hydroxylated (001) face of monoclinic-phase HfO₂ bearing 7.6 bridging OH groups per square nanometer, surface Hf atom (bonded to 6 O, and to O of the adsorbate; 1.1 Å below the adsorbate-free surface's top heavy atom) beside intact adsorbed HCOOH, coverage 0.95 per nm²
functional: r2SCAN on r2SCAN+rVV10 geometries
remark: at best metastable, as a reacted form is lower
Bader charge of Hf (ground state): 2.63 e
Bader charge of Hf (with the core hole, counting its charge): 2.79 e